Simulation summary

According to r2SCAN+rVV10, the (01-18) surface of (As2)(S6)2(As4O6)2 (R-3m) has a surface energy of 0.1 J/m2.
According to r2SCAN+U, tetragonal Nb2VO3 (P4/mmm, No. 123) has a shear modulus of 136 GPa and a Young's modulus of 342 GPa.
In experiments on MgTiO3 (R-3), the band gap is 3.7 eV (298 K). According to HSE, ilmenite magnesium titanium trioxide has a calculated least direct gap of 5.33 eV.
According to r2SCAN+rVV10, monoclinic Cd4Sb3As (Pc, No. 7) has a bulk modulus of 52 GPa.